SiO$_{2}$(101) (α-cristobalite, 4.9 single silanols/nm²), reaction O-Si(SiCl3)Cl2* + H2O2 → O-Si(SiCl3)Cl(OOH)* + HCl (co-reactant's ligand exchange; following O-H* + Si2Cl6 → O-Si(SiCl3)Cl2* + HCl; the grafted Si is bonded to one O of the surface; SiCl3 = trichlorosilyl), 1.63 nm² cell by HSE06-D3(BJ)//r2SCAN+rVV10 with a CCSD(T) cluster correction (remark: not checked against measurements) -> adsorption energy before reaction (negative if bound) -0.61 eV, reaction energy (from the separated reactants to the separated products) -0.10 eV, reaction energy (from the separated reactants to the adsorbed products, before desorption) -0.43 eV, desorption energy of the gaseous product 0.32 eV
clean Si(111)-2×2 with adatoms, reaction GeH3C4H9(g) → GeH2C4H9* + H* (dissociative adsorption; GeH2C4H9 goes to the Si adatom and H to the Si rest atom) at an adatom and the nearest rest atom (bare Si and bare Si), 1.54 nm² cell by HSE06-D3(BJ)//r2SCAN+rVV10 (remark: not checked against measurements) -> adsorption energy before reaction (negative if bound) -0.70 eV, reaction energy (from the separated reactants to the product) -2.43 eV